1. Cs2TeI5Br in I4mm: r2SCAN+rVV10 cell volume per atom 43.0 A^3/atom